Computed values

formula & symmetry & case & method & remark & net spin moment [μ_B/atom] \\
\hline
orthorhombic GdSi & Pnma & (010) face, slab thickness = 7.7 Å & PBEsol+U & - & 3.73 \\
tetragonal Br$_{2}$Cl$_{4}$Cs$_{2}$V & I4/mmm & (100) face, slab thickness = 11.0 Å & DFT (LDA) & - & 0.11 \\
cubic SbU & Pm$\bar{3}$m & (110) face, slab thickness = 10.4 Å & DFT-HSE06 & - & 1.52 \\
tetragonal CoNiPt$_{2}$ & P4/mmm & (110) face, slab thickness = 3.8 Å & MVS & - & 1.01 \\
tetragonal CoFe$_{4}$NiPd$_{2}$ & P4mm & - & DFT-PBEsol & - & 1.75 \\
CrNa$_{3}$O$_{4}$ & - & (100) thin film, ~10 Å thick, indexed on the ordered crystal's axes, outermost O replaced by S & MS-B86bl & - & 0.12 \\
tetragonal Cr$_{2}$Rh$_{3}$Zn & P4/mmm & - & optB86b-vdW & - & 0.88 \\
rhombohedral F$_{6}$NiPd & R$\bar{3}$ & (11$\bar{2}$0) face, slab thickness = 12.3 Å & TASK & - & 0.25 \\
tetragonal MnNi$_{3}$ & I4/mmm & (100) face, slab thickness = 3.5 Å & DFT-r2SCAN & not the ground state & 1.60 \\
FeSi$_{2}$ & - & (110) thin film, ca. 8 Å thick, outermost iron exchanged for chromium & DFT-r2SCAN & - & 0.66 \\
orthorhombic Co$_{3}$FePd$_{3}$ & Imm2 & - & DFT-PBEsol & - & 1.30 \\
tetragonal EuKNaNbO$_{5}$ & P4/nmm & (100) face, slab thickness = 5.6 Å & DFT-PBEsol & - & 0.67 \\